V7Cr (space group P-4m2) / DFT-r2SCAN / calculated band gap E_g 0.00 eV
HfTiAg4Al2 (space group P-6m2), using the HfTiPd4Al2 cell parameters / r2SCAN+SOC / calculated band gap E_g 0.00 eV
RbCdYBr3Cl3 (space group P1) / r2SCAN-L / calculated band gap E_g 3.87 eV
cubic double perovskite Sr2AlTaO6 / AM05 / calculated band gap E_g 3.60 eV
TaRu5Si4 (space group P4/mmm), (110) in-plane biaxial strain of -0.75% / PBEsol+DMFT / calculated band gap E_g 0.00 eV
KMgPCl6 (space group P312), (10-10) in-plane biaxial strain of +1.2% / DFT-r2SCAN / calculated band gap E_g 3.43 eV
Au4H4SeS3 (space group Cm) / r2SCAN+D3(BJ) / calculated band gap E_g 1.92 eV
BeCu2SiS4 (space group I-42m), +3% biaxial strain in the (100) plane, other dimensions held / EV93 / calculated band gap E_g 1.62 eV
TiNiAs (space group P63/mmc), on the lattice of HfNiAs / MS-PBEl / calculated band gap E_g 0.00 eV
KCuCl2 (space group R-3m) / TASK / calculated band gap E_g 4.76 eV
KHg2InSe4 (space group I222) / ωB97X / calculated band gap E_g 6.28 eV
LuTiAl6 (space group P-6m2) / LDA (VWN) / calculated band gap E_g 0.00 eV